Computed values

1. an O vacancy with added 2 H near the interface of amorphous SiO2 on amorphous InGaZnO4 (model 2), 1.8 Å into the amorphous SiO2 from interface 2: HSE06 (remark: one site in one model; not checked against measurements) energy required to remove 2 H as free atoms, with the charge staying at +2 4.97 eV, energy required to remove 2 H as free atoms, with the charge staying at +1 4.00 eV, energy required to remove 2 H as free atoms, with the charge staying at 0 4.63 eV, total detachment energy of 2 H to free atoms, Fermi level at the conduction band edge of amorphous InGaZnO4 4.97 eV
2. an O vacancy with added 2 H near the interface of amorphous HfO2 on amorphous InGaZn4O7, 5.4 Å into the amorphous HfO2 from interface 1: r2SCAN (remark: one site in one model; the defect moves or rebonds away from this site; a lower structure may be missing; not checked against measurements) energy required to remove 2 H as free atoms, with the charge staying at +2 4.43 eV
3. V_O + 2 H near the a-Al2O3/a-InGaZnO4 interface, z = 2.4 Å into amorphous InGaZnO4, with z = 0 at interface 1: HSE06 (remark: one site in one model; a nearby site is lower; a lower state of another sort isn't counted; a lower structure may be missing; the passivant doesn't stay bonded at the defect; includes a wider rearrangement of the stack; not checked against measurements) total detachment energy of 2 H to free atoms, Fermi level at the valence band edge of amorphous InGaZnO4 10.70 eV, energy released on binding 2 free H atoms, for EF at mid-gap of amorphous InGaZnO4 8.07 eV